CsBaF3 [R3c, no. 161], same cell size and shape as FrBaF3 / DFT-HSE06 (remark: without LO-TO splitting) / highest zone-center phonon: 359 cm-1
B4PSb3 [R3m, no. 160] / DFT-PBEsol (remark: without LO-TO splitting) / highest zone-center phonon: 744 cm-1
Li2PbSe3 [Imm2, no. 44] / DFT-HSE06 (remark: without LO-TO splitting) / highest zone-center phonon: 350 cm-1
Pd3Zn2Al [Cmmm], on the lattice of Cu3Zn2Al / PET-OMat-S (machine-learned potential) (remark: without LO-TO splitting) / highest zone-center phonon: 338 cm-1
CdHg3Te4 [P-4m2], on the lattice of MgHg3Te4 / N12 (remark: without LO-TO splitting) / highest zone-center phonon: 144 cm-1
GePb2 [P3m1, no. 156] / DFT-r2SCAN (remark: without LO-TO splitting) / highest zone-center phonon: 186 cm-1
TiNi2 [Fd-3m, no. 227], +1.6% strain along [001], no Poisson relaxation / PET-OMAD-S (machine-learned potential) (remark: without LO-TO splitting) / highest zone-center phonon: 402 cm-1
GaAl3P3As [Pmm2] / DFT-r2SCAN (remark: without LO-TO splitting) / highest zone-center phonon: 464 cm-1
SnZr3 [I4/mmm, no. 139] / PET-MAD-S 1.6 (machine-learned potential) (remark: without LO-TO splitting) / highest zone-center phonon: 220 cm-1
In3Pb [Pm-3m, no. 221] / PET-OMat-S (machine-learned potential) (remark: without LO-TO splitting) / highest zone-center phonon: 87 cm-1
SrAl2Y [Fm-3m, no. 225] / PET-OMat-S (machine-learned potential) (remark: without LO-TO splitting) / highest zone-center phonon: 203 cm-1
Cu3Sn2Pb [R32, no. 155], same cell size and shape as Ir3Sn2Pb / PET-OMat-S (machine-learned potential) (remark: without LO-TO splitting) / highest zone-center phonon: 166 cm-1